Crystal; Space group; System; Functional; Theoretical band-gap energy [eV]
MgCdSe2; R3m; +0.5% biaxial strain in the (10-10) plane; DFT (PBEsol); 1.35